DFT results

Ti3NiRhIrGa3 in P-6 by r²SCAN => imaginary part of the dielectric constant due to interband transitions at 0.5 eV 13, imaginary part of the dielectric constant due to interband transitions at 0.75 eV 28, imaginary part of the dielectric constant due to interband transitions at 1 eV 35, imaginary part of the dielectric constant due to interband transitions at 1.25 eV 40, imaginary part of the dielectric constant due to interband transitions at 1.5 eV 35, imaginary part of the dielectric constant due to interband transitions at 2 eV 28
SrCuIn in C2/m by r²SCAN => imaginary part of the dielectric constant due to interband transitions at 3 eV 5.6, imaginary part of the dielectric constant due to interband transitions at 5 eV 3.8
Ti6AuC4 in Cmcm by r²SCAN => imaginary part of the dielectric constant due to interband transitions at 3 eV 15, imaginary part of the dielectric constant due to interband transitions at 5 eV 9.4
Zr2Ni2Rh4B in I4/mmm by r²SCAN => imaginary part of the dielectric constant due to interband transitions at 3 eV 28, imaginary part of the dielectric constant due to interband transitions at 5 eV 11
SrIrCuGa in R3m by r²SCAN => imaginary part of the dielectric constant due to interband transitions at 3 eV 8.0, imaginary part of the dielectric constant due to interband transitions at 5 eV 3.6
SrScZn4 in P6/mmm by r²SCAN => imaginary part of the dielectric constant due to interband transitions at 3 eV 11, imaginary part of the dielectric constant due to interband transitions at 5 eV 5.4
CaYAgAu in F-43m by r²SCAN => imaginary part of the dielectric constant due to interband transitions at 3 eV 6.0, imaginary part of the dielectric constant due to interband transitions at 5 eV 6.6
Mg5Rh2Ir in I4/mmm by r²SCAN => imaginary part of the dielectric constant due to interband transitions at 3 eV 7.3, imaginary part of the dielectric constant due to interband transitions at 5 eV 5.4